Simulation summary

Calculations on an O atom (bonded to 1 In and 2 Ga at 1.86 to 2.09 Å) in reduced-density amorphous InGaZnO4 (ρ = 4.75 g cm⁻³) (non-defective cell, melt-quench realization 8) with HSE06 on r2SCAN geometries (remark: such values missed their lab check; a learned potential made the glass) yield a quadrupole coupling C_Q of ¹⁷O of 5.43 MHz.